Crystal; Case; Functional; Remark; Relative energy vs. surface H [eV]
subsurface H_i in Cu(100); the most weakly bound atom of an adsorbed layer of 15.4 H atoms/nm² (9 per cell), with the others left on the surface, most stable site 2.15 to 4.3 Å deep; rev-vdW-DF2; "this method missed its lab check on pure metals; metastable, as a structure with another adatom moved lies lower"; 0.30